DFT results

Ag5CuSn2 [Pmm2, no. 25], (100)-plane biaxial strain: -2%
functional: revTPSS
remark: doubtful
density of states within about 0.2 eV of the Fermi level: 0.239 states/eV per atom

Hf2VMoSi4 [Pmmm, no. 47]
functional: PBE
density of states within about 0.2 eV of the Fermi level: 0.815 states/eV per atom

tetragonal CsO2 [I4/mmm]
functional: r²SCAN
density of states within about 0.2 eV of the Fermi level: 2.190 states/eV per atom
mean Fermi velocity: 0.891 10⁵ m/s

CrTaTe4 [P2/m, no. 10], +2% strain applied along the [010] axis
functional: LDA
density of states within about 0.2 eV of the Fermi level: 0.483 states/eV per atom
spin polarisation near the Fermi level: 1.88 %
largest spin moment on one atom: 2.466 μB

MnFePtCo5 [Pmmm, no. 47]
functional: SCAN
density of states within about 0.2 eV of the Fermi level: 0.557 states/eV per atom
spin polarisation near the Fermi level: -45.01 %
largest spin moment on one atom: 3.624 μB

L12-ordered Au3Cu, +2% strain applied along the [001] axis
functional: r²SCAN
density of states within about 0.2 eV of the Fermi level: 0.311 states/eV per atom
mean Fermi velocity: 9.071 10⁵ m/s
energy relative to the unstrained cell: 1.246 meV/atom
uniaxial stress, positive in tension: 1.342 GPa

bcc vanadium metal
functional: PBEsol
density of states within about 0.2 eV of the Fermi level: 1.725 states/eV per atom
mean Fermi velocity: 4.037 10⁵ m/s
shear modulus (Hill average): 41.76 GPa
elastic constant C11: 291.8 GPa
elastic constant C12: 149.4 GPa
elastic constant C44: 28.77 GPa
expt.: shear modulus = 46.4 GPa, C11 = 237 GPa, C12 = 118.7 GPa (single crystal, 298 K, adiabatic), C44 = 42.6 GPa (bcc, 298 K)

MnVP2 [P-3m1, no. 164]
functional: PBE
density of states within about 0.2 eV of the Fermi level: 0.729 states/eV per atom
mean Fermi velocity: 2.522 10⁵ m/s
spin polarisation near the Fermi level: -5.19 %
largest spin moment on one atom: 1.814 μB